Calculated properties

Crystal & Symmetry & Method & Cell parameter a [Å] & Unit-cell parameter c [Å] \\
\hline
rhombohedral In₄Ga₃As₄Sb₃ & R3m, rhombohedral & DFT (r2SCAN) & 4.328 & 74.51 \\